Simulation summary

According to DFT (r2SCAN), ordered In₀.₆₂₅Al₀.₃₇₅N (space group C2/m) (+1% biaxial strain in the (010) plane) has a longest distance from N to its first shell of neighbours of 2.352 Å and a strain normal to the (010) plane of -0.557 %.

According to DFT (r2SCAN), ordered Hf₀.₆Zr₀.₄N (space group Immm) (+1% biaxial strain in the (100) plane) has a longest distance from N to its first shell of neighbours of 2.319 Å and a strain normal to the (100) plane of -0.686 %.

At the DFT (r2SCAN) level, Ti3MoCN (space group Imm2) shows a longest distance from N to its first shell of neighbours of 2.130 Å.

At the rev-vdW-DF2 level, InB7N8 (space group Amm2) shows a longest distance from N to its first shell of neighbours of 1.569 Å.

At the DFT (r2SCAN) level, TaNb4N5 (space group Amm2) (+0.8% biaxial strain in the (001) plane) shows a longest distance from N to its first shell of neighbours of 2.252 Å and a strain normal to the (001) plane of -0.456 %.

At the DFT (PBEsol) level, Ti₄V₃MoN₄ (space group Pmm2) (+3% biaxial strain in the (010) plane) shows a longest distance from N to its first shell of neighbours of 2.069 Å and a strain normal to the (010) plane of -1.383 %.

According to DFT (r2SCAN), InAl₂N₃ (space group Cmc2₁) (-1% biaxial strain in the (001) plane) has a longest distance from N to its first shell of neighbours of 1.898 Å and a strain normal to the (001) plane of 0.595 %.

According to DFT (PBEsol), SnGeSi₄N₈ (space group Pm) (+1.5% uniaxial strain along [001]) has a longest distance from N to its first shell of neighbours of 2.003 Å and a mean transverse strain of -0.367 %.